Calculations on BeSO4 in Cc with PBE0 yield an E<sub>f</sub> of -1.9 eV per atom. Measurements on BeSO4 (α, I-4) find a formation enthalpy of -288.05 kcal/mol (298 K).